Calculated properties

Li2MgPbSe3S (P1); hybrid DFT (HSE06); ΔH_f: -0.96 eV per atom
PtAu2 (Cmcm); DFT (r2SCAN); ΔH_f: 0.05 eV per atom
ZnPtRhHf (I-4m2); MACE-MPA-0 (machine-learned potential); ΔH_f: -0.90 eV per atom
SnPbSeTe (Pmm2); vdW-DF2; ΔH_f: -0.47 eV per atom